Simulation summary

Crystal, Case, Theory, Remark, Result
amorphous SiOₓ with x = 1.5 (modelled as Si44O66), "reaction Si-O + H2 → Si-H + H-O of one molecule with one Si-O bond, at one 1.62 Å bond picked as typical, with the attacked Si bonded to 3 O and 1 Si, and the leaving O to 2 Si at an angle of 148° to the bond", transition-state theory on r2SCAN+rVV10, not checked against measurements; the glass is a bond-switching model; no tunnelling or back reaction, "log10 of the prefactor in s⁻¹ (including the zero-point term, 900 °C) 11.2"
GeSe2 in the amorphous state, "reaction Ge-Se + HBr → Ge-Br + H-Se of one molecule with one Ge-Se bond, at one 2.39 Å bond picked for a low transition state, with the attacked Ge bonded to 4 Se, and the leaving Se to 2 Ge at an angle of 103° to the bond", transition-state theory on r2SCAN+rVV10, not checked against measurements; a learned potential made the glass; the highest of 3 saddles; a higher saddle may lie on the way; no tunnelling or back reaction, "log10 of the prefactor in s⁻¹ (including the zero-point term, 25 °C) 12.9; log10 of the rate constant in s⁻¹ (once the molecule is beside the bond, 400 °C) 8.9; log10 of the prefactor in s⁻¹ (including the zero-point term, 400 °C) 12.8; log10 of the rate constant in s⁻¹ (once the molecule is beside the bond, 900 °C) 10.6; log10 of the prefactor in s⁻¹ (including the zero-point term, 900 °C) 12.8"
low-k organosilicate glass (SiCOH) with a 1:3 CH3:Si ratio (Si30C10O55H30 supercell), "reaction Si-O + CH3OH → Si-OCH3 + H-O of one molecule with one Si-O bond, at one 1.62 Å bond picked for a low transition state, with the attacked Si bonded to 4 O, and the leaving O to 2 Si at an angle of 122° to the bond", transition-state theory on r2SCAN+rVV10, not checked against measurements; the glass is a bond-switching model; a higher saddle may lie on the way; no tunnelling or back reaction, "log10 of the prefactor in s⁻¹ (including the zero-point term, 25 °C) 12.6; log10 of the rate constant in s⁻¹ (once the molecule is beside the bond, 400 °C) 4.2; log10 of the rate per bond in s⁻¹ (in equilibrium with the gas at 1 bar, 400 °C) 1.4; log10 of the prefactor in s⁻¹ (including the zero-point term, 400 °C) 11.7; log10 of the rate constant in s⁻¹ (once the molecule is beside the bond, 900 °C) 7.1; log10 of the rate per bond in s⁻¹ (in equilibrium with the gas at 1 bar, 900 °C) 2.9"
Ga2O3 in the amorphous state, "reaction Ga-O + H2S → Ga-SH + H-O of one molecule with one Ga-O bond, at one 1.91 Å bond picked for a low transition state, with the attacked Ga bonded to 5 O, and the leaving O to 3 Ga at angles of 120° and 121° to the bond", transition-state theory on r2SCAN+rVV10, "not checked against measurements; a learned potential made the glass; other bonds change too; rough, as the saddle's unstable mode wasn't resolved; the attacked bond doesn't fully break; no tunnelling or back reaction", "log10 of the prefactor in s⁻¹ (including the zero-point term, 25 °C) 12.6; log10 of the prefactor in s⁻¹ (including the zero-point term, 400 °C) 12.6; log10 of the prefactor in s⁻¹ (including the zero-point term, 900 °C) 12.6"
amorphous HfAl2O5, "reaction Al-O + H2 → Al-H + H-O of one molecule with one Al-O bond, at one 1.8 Å bond picked for a low transition state, with the attacked Al bonded to 4 O, and the leaving O to 3 Al at angles of 120° and 131° to the bond", transition-state theory on r2SCAN+rVV10, "not checked against measurements; a learned potential made the glass; other bonds change too; rough, as the saddle's unstable mode wasn't resolved; no tunnelling or back reaction", "log10 of the prefactor in s⁻¹ (including the zero-point term, 25 °C) 12.6; log10 of the prefactor in s⁻¹ (including the zero-point term, 400 °C) 12.5; log10 of the prefactor in s⁻¹ (including the zero-point term, 900 °C) 12.4"
Nb2O5 in the amorphous state, "reaction Nb-O + H2 → Nb-H + H-O of one molecule with one Nb-O bond, at one 1.86 Å bond picked as typical, with the attacked Nb bonded to 6 O, and the leaving O to 2 Nb at an angle of 145° to the bond", transition-state theory on r2SCAN+rVV10, not checked against measurements; a learned potential made the glass; other bonds change too; reducing the cations instead may be far more favourable; the attacked bond doesn't fully break; no tunnelling or back reaction, "log10 of the prefactor in s⁻¹ (including the zero-point term, 25 °C) 12.7; log10 of the prefactor in s⁻¹ (including the zero-point term, 400 °C) 12.3; log10 of the prefactor in s⁻¹ (including the zero-point term, 900 °C) 12.1"
GeS2 in the amorphous state, "reaction S-S + NH3 → S-NH2 + H-S of one molecule with one S-S bond, at one 2.06 Å bond picked as typical, with the attacked S bonded to 1 S and 1 Ge, and the leaving S to 1 S and 1 Ge at an angle of 94° to the bond", transition-state theory on r2SCAN+rVV10, "not checked against measurements; a learned potential made the glass; other bonds change too; the highest of 2 saddles; includes the molecule's move from another atom, where it may react more easily; no tunnelling or back reaction", "log10 of the prefactor in s⁻¹ (including the zero-point term, 25 °C) 12.8; log10 of the rate constant in s⁻¹ (once the molecule is beside the bond, 400 °C) -3.2; log10 of the prefactor in s⁻¹ (including the zero-point term, 400 °C) 12.8; log10 of the rate constant in s⁻¹ (once the molecule is beside the bond, 900 °C) 3.6; log10 of the prefactor in s⁻¹ (including the zero-point term, 900 °C) 12.7"
Si4O5N2 in the amorphous state, "reaction Si-O + HBr → Si-Br + H-O of one molecule with one Si-O bond, at one 1.64 Å bond picked as typical, with the attacked Si bonded to 3 O and 1 N, and the leaving O to 2 Si at an angle of 117° to the bond", transition-state theory on r2SCAN+rVV10, "not checked against measurements; a learned potential made the glass; rough, as the saddle's unstable mode wasn't resolved; no tunnelling or back reaction", "log10 of the prefactor in s⁻¹ (including the zero-point term, 900 °C) 11.9"
Al2SiO5 in the amorphous state, "reaction Al-O + HCl → Al-Cl + H-O of one molecule with one Al-O bond, at one 1.92 Å bond picked for a low transition state, with the attacked Al bonded to 5 O, and the leaving O to 3 Al at angles of 124° and 127° to the bond", transition-state theory on r2SCAN+rVV10, not checked against measurements; a learned potential made the glass; no tunnelling or back reaction, "log10 of the prefactor in s⁻¹ (including the zero-point term, 25 °C) 13.0; log10 of the prefactor in s⁻¹ (including the zero-point term, 400 °C) 12.8; log10 of the prefactor in s⁻¹ (including the zero-point term, 900 °C) 12.8"
As2Se3 in the amorphous state, "reaction Se-Se + HF → Se-F + H-Se of one molecule with one Se-Se bond, at one 2.35 Å bond picked for a low transition state, for a low product and as typical, with the attacked Se bonded to 1 Se and 1 As, and the leaving Se to 1 Se and 1 As at an angle of 101° to the bond", transition-state theory on r2SCAN+rVV10, not checked against measurements; a learned potential made the glass; other bonds change too; the highest of 2 saddles; the attacked bond doesn't fully break; no tunnelling or back reaction, "log10 of the prefactor in s⁻¹ (including the zero-point term, 900 °C) 12.6"
"borophosphosilicate glass (Si28B6P4O75, B:P:Si = 3:2:14)", "reaction Si-O + H2S → Si-SH + H-O of one molecule with one Si-O bond, at one 1.66 Å bond picked for a low transition state, with the attacked Si bonded to 4 O, and the leaving O to 1 P and 1 Si at an angle of 123° to the bond", transition-state theory on r2SCAN+rVV10, not checked against measurements; the glass is a bond-switching model; other bonds change too; no tunnelling or back reaction, "log10 of the prefactor in s⁻¹ (including the zero-point term, 25 °C) 11.7; log10 of the rate constant in s⁻¹ (once the molecule is beside the bond, 400 °C) 2.7; log10 of the prefactor in s⁻¹ (including the zero-point term, 400 °C) 11.7; log10 of the rate constant in s⁻¹ (once the molecule is beside the bond, 900 °C) 6.5; log10 of the prefactor in s⁻¹ (including the zero-point term, 900 °C) 11.7"
SrTiO3 in the amorphous state, "reaction Sr-O + H2 → Sr-H + H-O of one molecule with one Sr-O bond, at one 2.54 Å bond picked for a low transition state, with the attacked Sr bonded to 7 O, and the leaving O to 1 Ti and 3 Sr at angles of 100°, 104° and 146° to the bond", transition-state theory on r2SCAN+rVV10, "not checked against measurements; a learned potential made the glass; other bonds change too; reducing the cations instead may be far more favourable; includes the molecule's move from another atom, where it may react more easily; the attacked bond doesn't fully break; no tunnelling or back reaction", "log10 of the prefactor in s⁻¹ (including the zero-point term, 25 °C) 13.8; log10 of the prefactor in s⁻¹ (including the zero-point term, 400 °C) 13.1; log10 of the prefactor in s⁻¹ (including the zero-point term, 900 °C) 12.8"